1. ordered Hf$_{0.5}$Zr$_{0.5}$O$_{2}$ (P$\bar{1}$, no. 2), Sr dopant on a Zr site, ordered alloy, elemental reference states for all atomic chemical potentials: rev-vdW-DF2 with HSE06 band edges (remark: not checked against measurements) defect formation enthalpy with the Fermi energy at midgap 4.33 eV, lowest-formation-energy charge state at midgap -2 e
2. ordered In$_{0.25}$Al$_{0.75}$As (P$\bar{4}$3m, no. 215), B dopant on an In site, ordered alloy, elemental reference states for all atomic chemical potentials: rev-vdW-DF2 with HSE06 band edges (remark: not checked against measurements) defect formation enthalpy with the Fermi energy at midgap 1.15 eV, lowest-formation-energy charge state at midgap 0.00 e